P in place of one Rh atom 2.2 Å below the stepped Rh(211) surface
functional: BEEF-vdW on rescaled rev-vdW-DF2 geometries
remark: the same calculation in rev-vdW-DF2 missed its lab check on pure metals
substitution energy of P for Rh (P referenced to gas-phase PH3 minus 3/2 H2, Rh to solid Rh): -0.71 eV
segregation energy ΔE_seg referenced to a like site 4.5 Å beneath the surface (negative values favour this site): -0.47 eV

gas-phase dissociative electron attachment e⁻ + SiMe3(CH2tBu) → SiMe2(CH2tBu) + CH3⁻
functional: B2GP-PLYP-D3(BJ)//ωB97X-D3(BJ)
remark: not checked against measurements
thermochemical threshold Eth(0 K): 3.83 eV

an extra Ag atom in amorphous Na2Si2O5, charge +2, mean over cells' lowest sites
functional: r²SCAN
remark: this method missed its lab check; a learned potential made the glass
NN distance around Ag: 2.05 angstrom

silver in place of an zirconium atom in amorphous Cu50Zr50, mean value over the sites sampled
functional: PBEsol on r2SCAN geometries
remark: not checked against measurements; a learned potential made the glass; only 1 site gave a value; sites were chosen for an easy hop of the host's atom
solute–vacancy binding energy for an adjacent Zr vacancy (positive = attraction): -0.18 eV
barrier to jump into a neighbouring Zr vacancy: 0.63 eV